With PBEsol+D3(BJ), we obtain for Cd2ZnSeSTe [Cm] (remark: doubtful: it includes the strain energy of another functional's geometry) an enthalpy of mixing ΔH_mix from the P3m1 end members Cd2ZnS2Te and Cd2ZnSe2Te of -0.115 meV/atom.